Ba-doped monoclinic Hf₀.₅Zr₀.₅O₂ (P21/c) with Ba on 6.25% of cation sites and charge-compensating vacancies on 3.12% of O sites (clamped to the polar phase's (001) plane at 0% biaxial strain, in its own lowest orientation, one quasi-random Hf15Zr15Ba2O62 cell) was studied in r²SCAN+rVV10, where its mass per unit volume equals 7.906 g/cm³ and its effective phonon frequency of the polar modes equals 333 cm-1.
Within PBEsol, antisite disorder in ZrSi2 (space group Cmcm) (long-range order parameter 0.76, where 1 is ordered and 0 random) (remark: the lattice partly rebuilt itself on relaxing) is found to have a mass per unit volume of 4.86 g/cm³ and a (V − V_perfect)/V_perfect at equal number of lattice sites (uncertainty ≥ 0.5 pp) of 3.0 %.
Within PBEsol, a random distribution of F on the W sublattice of tungsten (space group Im-3m, #229) (3.0 per 100 lattice sites) (remark: many defects may have changed form on relaxing) is found to have a mass per unit volume of 19.2 g/cm³ and a (V − V_perfect)/V_perfect at equal number of lattice sites (uncertainty ≥ 0.5 pp) of -0.4 %.
Within PBEsol, a random distribution of Pt on the Ni sublattice of nickel disilicide (space group Fm-3m, #225) (2.9 per 100 lattice sites, or 9% of the Ni sites) is found to have a mass per unit volume of 5.27 g/cm³ and a (V − V_perfect)/V_perfect at equal number of lattice sites (uncertainty ≥ 0.5 pp) of 1.9 %.
tetragonal (P42/nmc) Hf0.5Zr0.5O2 with K on 6.25% of the cation sites and compensating vacancies on 4.69% of the O sites (stress-free, one quasi-random Hf15Zr15K2O61 cell) was studied in r²SCAN+rVV10 (remark: the tetragonal cell is distorted, and is tetragonal only on average), where its mass per unit volume equals 7.847 g/cm³ and its effective phonon frequency of the polar modes equals 251 cm-1.
A random distribution of Zn on the Al sublattice of aluminum (space group Fm-3m, #225) (25.0 per 100 lattice sites) was studied in PBEsol, where its mass per unit volume equals 3.85 g/cm³ and its (V − V_perfect)/V_perfect at equal number of lattice sites (uncertainty ≥ 0.5 pp) equals -2.8 %.
monoclinic (P21/c) Hf0.25Zr0.75O2 with Y on 6.25% of the cation sites and compensating vacancies on 1.56% of the O sites (stress-free, one quasi-random Zr23Hf7Y2O63 cell) was studied in r²SCAN+rVV10, where its mass per unit volume equals 6.653 g/cm³ and its effective phonon frequency of the polar modes equals 346 cm-1.
Within rev-vdW-DF2, solid In2(C7H16NO2)2(Me)4 (C7H16NO2 has SMILES COCCNCC(C)(C)[O-]) (molecular crystal, space group P-1, 2 formula units per primitive cell, hypothetical packing copied from the Al analogue) is found to have a volumetric mass density of 1.532 g/cm³.
monoclinic (P21/c) HfO2 with Tm on 6.25% of the cation sites and compensating vacancies on 1.56% of the O sites (stress-free, one quasi-random Hf30Tm2O63 cell) was studied in r²SCAN+rVV10, where its mass per unit volume equals 10.064 g/cm³ and its effective phonon frequency of the polar modes equals 343 cm-1.
Within rev-vdW-DF2, solid Ru(C9H15N2Si)2(cod) (C9H15N2Si has SMILES Cc1cc[n-]c(=N[Si](C)(C)C)c1) (molecular crystal, space group C2/c, 4 formula units per primitive cell) is found to have a volumetric mass density of 1.394 g/cm³ and a length of the unique-axis lattice vector of 15.945 Å.
solid Mg(C7H19Si2)2(C4H10O) (C7H19Si2 has SMILES C[Si](C)(C)[CH-][Si](C)(C)C, C4H10O has SMILES CCOCC) (molecular crystal, space group C2221, 2 formula units per primitive cell) was studied in rev-vdW-DF2, where its volumetric mass density equals 1.034 g/cm³, its smallest lattice constant equals 9.588 Å, its second-longest unit-cell edge equals 16.533 Å and its longest lattice parameter equals 16.914 Å.
Randomly distributed Al vacancies in cobalt aluminide (space group Pm-3m, #221) (11.8 per 100 lattice sites, or 24% of the Al sites, begun with parallel moments) was studied in PBEsol (remark: not fully relaxed), where its mass per unit volume equals 6.28 g/cm³ and its (V − V_perfect)/V_perfect at equal number of lattice sites (uncertainty ≥ 0.5 pp) equals -6.3 %.